Simulation summary

PBE run on monoclinic Li2Mn3NbO8 (space group #12), Mg substitutional on Mn (site 2 of 2), 1 in 6 (remark: doubtful: the moment doesn't fit the electron count, so bands are partly filled on this k-mesh) finished: net spin moment of the cell = 11.47 μB, largest spin moment on one atom = 3.035 μB
PET-OMat-S (machine-learned potential) run on monoclinic Na3BSe3 (space group #15) finished: energy of formation = -0.80 eV/atom
PBE run on orthorhombic Nb2WO8 (space group #65) (remark: doubtful: the cell and its end members may not have kept one structure) finished: energy of mixing from W3O8 and Nb3O8 in the Cmmm structure = -143.0 meV/atom
PBEsol run on BaSnS2 (space group P21/c), (010) surface, 12.1 Å film finished: calculated band gap = 1.73 eV; vs experiment: bulk BaSnS2 (monoclinic, P21/c): band gap 2.4 eV